Calculated properties

monoclinic Co$_{2}$NiPd$_{6}$ intermetallic (C2/m, monoclinic) was studied in DFT (r2SCAN), where its resistivity × MFP, worst axis equals 11.4 ×10⁻¹⁶ Ω m² and its spin polarisation of the current equals 48 %.

Fe2Pd6Au (C2/m) was studied in DFT (r2SCAN), where its resistivity × MFP, worst axis equals 15.6 ×10⁻¹⁶ Ω m² and its spin polarisation of the current equals 64 %.